Simulation summary

RPBE//r2SCAN+rVV10 gives the reaction OH(surface) + HCl(g) → Cl(surface) + H2O(g) on Cl-exchanged OH,H-co-terminated Ge(100)-(2×1) (one OH and one H per dimer, every OH on the same side of the row) with 2.3 OH per nm² converted to Cl (1.28 nm² slab cell) (remark: r2SCAN+rVV10 missed its lab check on metals) a mean reaction energy (from zero up to this coverage) of -0.55 eV and a mean reaction energy (from 1.6 per nm² up to this coverage) of -0.47 eV.

rev-vdW-DF2//r2SCAN+rVV10 predicts that the reaction I(g) → I(surface) on I adsorbed on clean Rh(100), coverage 0.9 nm⁻² (1.15 nm² slab cell) (remark: r2SCAN+rVV10 missed its lab check) has a mean reaction energy (from zero up to this coverage) of -3.82 eV.

RPBE//r2SCAN+rVV10 gives the reaction HF(g) → HF(surface, split or whole) on initially bare 4H-SiC(11-20) after adsorption of 3.7 HF per nm² (1.07 nm² slab cell) (remark: r2SCAN+rVV10 missed its lab check on metals) a mean reaction energy (from zero up to this coverage) of -3.43 eV and a mean reaction energy (from 0.9 per nm² up to this coverage) of -3.48 eV.

r2SCAN+rVV10 gives the reaction NH2(surface) + HBr(g) → Br(surface) + NH3(g) on β-Si3N4(10-10) with surface densities of 4.5 nm⁻² NH2 and 4.5 nm⁻² NH, following replacement of 1.5 nm⁻² NH2 with Br (1.32 nm² slab cell) (remark: not checked against measurements) a mean reaction energy (from zero up to this coverage) of -0.17 eV and a mean reaction energy (from 0.8 per nm² up to this coverage) of -0.10 eV.

RPBE//r2SCAN+rVV10 gives the reaction HF(g) → F(surface) + 1/2 H2(g) on C54-type TiSi2(001), clean and reconstructed, after F adsorption at 7.7 nm⁻² (1.57 nm² slab cell) (remark: not checked against measurements; a rebuilt layer, which a real surface needn't reach) a mean reaction energy (from zero up to this coverage) of -1.17 eV.

r2SCAN+rVV10 predicts that the reaction HF(g) → HF(surface, split or whole) on GaN(0001) with 75% of the surface Ga atoms terminated by NH2 and 25% by NH3, after adsorption of 1.0 HF/nm² (1.05 nm² slab cell) (remark: not checked against measurements; the polar slab has an unscreened field) has a mean reaction energy (from zero up to this coverage) of -1.64 eV.

rev-vdW-DF2//r2SCAN+rVV10 gives the reaction HCl(g) → HCl(surface, split or whole) on HCl-modified α-MoO3(010) (7.0 molecules/nm² adsorbed on the bare surface) (1.29 nm² slab cell) (remark: not checked against measurements; a rebuilt layer, which a real surface needn't reach; the slab may be too thin) a mean reaction energy (from zero up to this coverage) of -0.38 eV and a mean reaction energy (from 5.4 per nm² up to this coverage) of -0.58 eV.